First-principles data

Q: What does r2SCAN give for CoNa2H5 (P4/mmm)?
A: The average electron effective mass is 0.78 m_e.

Q: What does r2SCAN+rVV10 give for Ag2NaRb3Sb2 (Pm)?
A: The average electron effective mass is 0.36 m_e.

Task: estimate the r2SCAN result for Eu2SF2 (P-3m1).
Answer: average electron effective mass 0.88 m_e

Task: estimate the r2SCAN result for Li7N2Cl (R-3m).
Answer: average electron effective mass 0.46 m_e

Task: estimate the r2SCAN+rVV10 result for CeH2Cl (P-3m1).
Answer: average electron effective mass 10.00 m_e

Q: What does r2SCAN+rVV10 give for Cs2P2S6 (Immm)?
A: The average electron effective mass is 1.30 m_e.

Q: What does HSE06+SOC give for BiSb3Te6 (Cm)?
A: The average electron effective mass is 0.12 m_e.

Task: estimate the r2SCAN result for AlGaCoS4 (P4_122).
Answer: average electron effective mass 23.00 m_e